Computed values

| Crystal | Symmetry | Case | Method | Remark | Substitution energy E_sub [eV] |
|---|---|---|---|---|---|
| trigonal ordered MoS₀.₅SeTe₀.₅ | P3m1 | Te-site P (PTe), 1 out of 4 | MACE-MPA-0+D3(BJ) (machine-learned potential) | - | 0.04 |
| hexagonal close-packed Li | - | substitutional Ga atom (GaLi), 1 out of 36 | SCAN | doubtful: it includes the strain energy of another functional's geometry | -0.87 |
| rhombohedral Zn₆S₄TeSe | R3 | Zn-site Al (AlZn) (next to 3 S and 1 Te), 1 out of 12 | SevenNet-0 (machine-learned potential) | - | -0.18 |
| monoclinic FeNi₄ | C2/m | Ni-site Pt (PtNi), 1 out of 24 | PET-OMat-S (machine-learned potential) | - | -0.24 |
| tetragonal ordered In₀.₇₅Al₀.₂₅P | P4̄2m | Al-site Cd (CdAl), 1-in-4 doping, with -2.4% equibiaxial strain parallel to (001) | MACE-MPA-0 (machine-learned potential) | - | 1.15 |
| rhombohedral Ge₅Si₉ | R3m | Ge-site As (AsGe) (site 1 of 5), 1 out of 15 | PET-OMAD-S (machine-learned potential) | - | 0.43 |
| trigonal Cd₅HgS₆ | P3m1 | S-site Sb (SbS) (site 1 of 6), 1 out of 18 | PBEsol | - | 2.64 |
| monoclinic ordered Cd₀.₂₅Zn₀.₇₅Se₀.₅Te₀.₅ | Pm | Zn-site Ga (GaZn) (site 3 of 3), 1 out of 12 | PET-OMat-S (machine-learned potential) | - | 0.69 |